DFT results

Task: estimate the r²SCAN result for an O atom (bonded to 2 Ga and 1 Zn; 3.03 Å from the defect) at an O vacancy (charge +2; the missing O was bonded to 1 Ga and 3 Zn; nearest metals Ga at 1.8 Å, Zn at 2.0 Å, Zn at 2.2 Å, Zn at 2.7 Å and In at 3.6 Å) in a-InGaZnO (In:Ga:Zn = 2:1:2) (remark: not checked against measurements; a learned potential made the glass; without the cell's charged background, about 0.2 eV higher per unit of positive charge; with the core hole its sign may differ).
Answer: initial-state O 1s core-level binding energy shift relative to the O average in the defect-free film -0.05 eV and initial-state O 1s core-level binding energy shift relative to the same atom in the defect-free structure 0.04 eV

Task: estimate the r²SCAN result for an O atom (bonded to 2 In and 1 Ga; 3.54 Å from the defect) at interstitial H (charge +1; as a hydroxyl; nearest metals Zn at 2.5 Å, In at 2.7 Å, Ga at 3.2 Å, Ga at 3.4 Å and Zn at 3.5 Å) in low-density amorphous InGaZnO4 (5.24 g/cm³) (remark: not checked against measurements; a learned potential made the glass; without the cell's charged background, about 0.2 eV higher per unit of positive charge; with the core hole its sign may differ).
Answer: initial-state O 1s core-level binding energy shift relative to the O average in the defect-free film 0.20 eV and initial-state O 1s core-level binding energy shift relative to the same atom in the defect-free structure 0.32 eV

Task: estimate the r²SCAN result for an O atom (bonded to 1 In and 2 Ga; to 2 In and 2 Ga without the defect; 2.44 Å from the defect) at an O vacancy holding two H (charge +2; as one H on metal and a hydroxyl; the missing O was bonded to 1 In and 3 Ga; nearest metals Ga at 1.9 Å, Ga at 2.2 Å, Ga at 2.3 Å, In at 2.5 Å and Ga at 3.6 Å) in indium gallium oxide (amorphous, 1 In per 5 Ga) (remark: not checked against measurements; a learned potential made the glass; without the cell's charged background, about 0.2 eV higher per unit of positive charge; with the core hole its sign may differ).
Answer: initial-state O 1s core-level binding energy shift relative to the O average in the defect-free film 0.86 eV and initial-state O 1s core-level binding energy shift relative to the same atom in the defect-free structure 0.46 eV

Task: estimate the r²SCAN result for an O atom (bonded to 3 In; 1.99 Å from the defect) at interstitial H (charge +1; as a hydroxyl; nearest metals In at 2.7 Å, In at 2.8 Å, In at 3.1 Å, In at 3.2 Å and In at 3.2 Å) in In2O3 with an amorphous structure (remark: not checked against measurements; a learned potential made the glass; includes a lasting rearrangement of the glass; without the cell's charged background, about 0.2 eV higher per unit of positive charge; with the core hole its sign may differ).
Answer: initial-state O 1s core-level binding energy shift relative to the O average in the defect-free film 0.00 eV and initial-state O 1s core-level binding energy shift relative to the same atom in the defect-free structure 0.41 eV

Task: estimate the r²SCAN result for an O atom (bonded to 2 In and 1 Ga; 2.76 Å from the defect) at an O vacancy holding one H (charge +1; as H on metal; the missing O was bonded to 1 In and 2 Ga; nearest metals Ga at 1.7 Å, In at 2.2 Å, Ga at 2.4 Å, Ga at 2.7 Å and Ga at 3.5 Å) in indium gallium oxide (amorphous, 3 In per 1 Ga) (remark: not checked against measurements; a learned potential made the glass; without the cell's charged background, about 0.2 eV higher per unit of positive charge; with the core hole its sign may differ).
Answer: initial-state O 1s core-level binding energy shift relative to the O average in the defect-free film 0.04 eV and initial-state O 1s core-level binding energy shift relative to the same atom in the defect-free structure 0.28 eV

Task: estimate the r²SCAN result for an O atom (bonded to 3 In and 1 Zn; 3.65 Å from the defect) at interstitial H (charge +1; as a hydroxyl; nearest metals Zn at 2.2 Å, Zn at 2.3 Å, In at 2.7 Å, In at 2.7 Å and In at 2.8 Å) in a-InGaZnO (In:Ga:Zn = 4:1:1) (remark: not checked against measurements; a learned potential made the glass; includes a lasting rearrangement of the glass; without the cell's charged background, about 0.2 eV higher per unit of positive charge; with the core hole its sign may differ).
Answer: initial-state O 1s core-level binding energy shift relative to the O average in the defect-free film 0.11 eV and initial-state O 1s core-level binding energy shift relative to the same atom in the defect-free structure -0.18 eV

Task: estimate the r²SCAN result for an O atom (bonded to 2 In and 1 Ga; to 2 In, 1 Ga and 1 Zn without the defect; 3.10 Å from the defect) at an O vacancy holding two H (charge +2; as one H on metal and a hydroxyl; the missing O was bonded to 1 In and 3 Zn; nearest metals Zn at 2.0 Å, Zn at 2.0 Å, In at 2.1 Å, Zn at 2.4 Å and Zn at 3.6 Å) in a-InGaZnO (In:Ga:Zn = 1:1:2) (remark: not checked against measurements; a learned potential made the glass; without the cell's charged background, about 0.2 eV higher per unit of positive charge; with the core hole its sign may differ).
Answer: initial-state O 1s core-level binding energy shift relative to the O average in the defect-free film -0.33 eV and initial-state O 1s core-level binding energy shift relative to the same atom in the defect-free structure -0.04 eV

Q: What does r²SCAN give for an O atom (bonded to 1 In and 2 Ga; 3.72 Å from the defect) at interstitial H (charge +1; as a hydroxyl; nearest metals In at 2.6 Å, Zn at 2.7 Å, In at 2.7 Å, Ga at 2.7 Å and In at 2.8 Å) in a-InGaZnO (In:Ga:Zn = 3:1:1) (remark: not checked against measurements; a learned potential made the glass; without the cell's charged background, about 0.2 eV higher per unit of positive charge; with the core hole its sign may differ)?
A: The initial-state O 1s core-level binding energy shift relative to the O average in the defect-free film is -0.19 eV and the initial-state O 1s core-level binding energy shift relative to the same atom in the defect-free structure is 0.07 eV.

Task: estimate the r²SCAN result for an O atom (bonded to 3 Ga; to 2 Ga and 1 Zn without the defect; 3.73 Å from the defect) at an O vacancy holding one H (charge +1; as H on metal; the missing O was bonded to 3 Ga; nearest metals Ga at 1.9 Å, Ga at 2.3 Å, Ga at 2.3 Å, Zn at 2.5 Å and Ga at 3.4 Å) in a-InGaZnO (In:Ga:Zn = 1:2:1) (remark: not checked against measurements; a learned potential made the glass; without the cell's charged background, about 0.2 eV higher per unit of positive charge; with the core hole its sign may differ).
Answer: initial-state O 1s core-level binding energy shift relative to the O average in the defect-free film -0.35 eV and initial-state O 1s core-level binding energy shift relative to the same atom in the defect-free structure 0.21 eV

Q: What does r²SCAN give for an O atom (bonded to 1 In and 3 Zn; 3.59 Å from the defect) at an O vacancy holding one H (charge -1; as H on metal; the missing O was bonded to 4 Zn; nearest metals Zn at 1.8 Å, Zn at 1.9 Å, Zn at 2.1 Å, Zn at 2.7 Å and Zn at 3.1 Å) in indium zinc oxide (amorphous, 1 In per 5 Zn) (remark: not checked against measurements; a learned potential made the glass; it may ionize in a larger cell; metals trap two of the electrons, and in HSE06 such forms are almost never as stable as charge +1; without the cell's charged background, about 0.2 eV higher per unit of positive charge; with the core hole its sign may differ)?
A: The initial-state O 1s core-level binding energy shift relative to the O average in the defect-free film is -0.08 eV and the initial-state O 1s core-level binding energy shift relative to the same atom in the defect-free structure is 0.03 eV.

Q: What does r²SCAN give for an O atom (bonded to 2 In and 2 Zn; 3.50 Å from the defect) at an O vacancy (charge 0; the missing O was bonded to 2 In, 1 Ga and 1 Zn; nearest metals Ga at 1.7 Å, Zn at 1.7 Å, In at 2.5 Å, In at 3.0 Å and Ga at 3.5 Å) in a-InGaZnO (In:Ga:Zn = 5:1:3) (remark: not checked against measurements; a learned potential made the glass; with the core hole its sign may differ)?
A: The initial-state O 1s core-level binding energy shift relative to the O average in the defect-free film is -0.11 eV and the initial-state O 1s core-level binding energy shift relative to the same atom in the defect-free structure is -0.30 eV.

Task: estimate the r²SCAN result for an O atom (bonded to 4 In; 3.52 Å from the defect) at interstitial H (charge -1; as a hydroxyl; nearest metals In at 2.3 Å, Zn at 2.3 Å, In at 2.4 Å, In at 2.5 Å and In at 2.9 Å) in indium zinc oxide (amorphous, 2 In per 1 Zn) (remark: not checked against measurements; a learned potential made the glass; it may ionize in a larger cell; metals trap two of the electrons, and in HSE06 such forms are almost never as stable as charge +1; includes a lasting rearrangement of the glass; without the cell's charged background, about 0.2 eV higher per unit of positive charge; with the core hole its sign may differ).
Answer: initial-state O 1s core-level binding energy shift relative to the O average in the defect-free film -0.04 eV and initial-state O 1s core-level binding energy shift relative to the same atom in the defect-free structure 0.12 eV